Task: estimate the PBEsol result for MgCdPd3Si (R3m) (+1.6% uniaxial deformation along [1-100], cell otherwise fixed).
Answer: calculated band gap 0.00 eV